Calculated properties

We ran PBEsol on Ag5In3O4 (space group Pm) and found that its average Ag-site bond length (first coordination sphere) is 2.292 Å. When Ag3Pt (space group P2/m) is calculated with PBE, the average Ag-site bond length (first coordination sphere) is 2.973 Å.